Simulation summary

hybrid DFT (HSE06) gives a (V_O + 2H) defect near the interface of Al2O3 with the GaN(0001) substrate (Ga-face (0001) GaN/a-Al2O3 interface 1, 4.8 Å into the Al2O3) (remark: one site in one model; a lower state of another sort isn't counted; a lower structure may be missing; the passivant doesn't stay bonded at the defect; a nearby site is lower; not checked against measurements) a binding energy (positive if bound) relative to 2 free H atoms (Fermi level at the VBM of GaN) of 7.41 eV.
HISS gives a complex of one oxygen vacancy and 2 hydrogen atoms near the interface of amorphous SiO2 with the β-Ga2O3(-201) substrate (interface 1, 1.0 Å deep in β-Ga2O3) (remark: one site in one model; includes a wider rearrangement of the stack; its depth differs with its charge; not checked against measurements) a binding energy (positive if bound) relative to 2 free H atoms (charge +2 before and after) of 5.23 eV and a binding energy (positive if bound) relative to 2 free H atoms (charge +1 before and after) of 5.14 eV.
hybrid DFT (HSE06) gives V_In + 2 H near the a-HfO2/a-In2O3 interface (within non-crystalline In2O3, 3.0 Å from interface no. 1) (remark: one site in one model; includes a wider rearrangement of the stack; not checked against measurements) a binding energy (positive if bound) relative to 2 free H atoms (charge +3 before and after) of 8.98 eV, a binding energy (positive if bound) relative to 2 free H atoms (charge +1 before and after) of 9.13 eV, a binding energy (positive if bound) relative to 2 free H atoms (charge 0 before and after) of 7.93 eV, a binding energy (positive if bound) relative to 2 free H atoms (charge -1 before and after) of 8.25 eV, a binding energy (positive if bound) relative to 2 free H atoms (Fermi level at the VBM of amorphous In2O3) of 10.90 eV and a binding energy (positive if bound) relative to 2 free H atoms (Fermi level at mid-gap of amorphous In2O3) of 9.13 eV.
hybrid DFT (HSE06) gives a C vacancy with added 2 H near the interface of SiO2 on the polar faces of 4H-SiC (3.8 Å from the SiO2/4H-SiC(0001) Si-face interface (interface 1), on the 4H-SiC side) (remark: one site in one model; not checked against measurements) a binding energy (positive if bound) relative to 2 free H atoms (Fermi level at mid-gap of 4H-SiC) of 4.90 eV and a binding energy (positive if bound) relative to 2 free H atoms (Fermi level at the CBM of 4H-SiC) of 4.29 eV.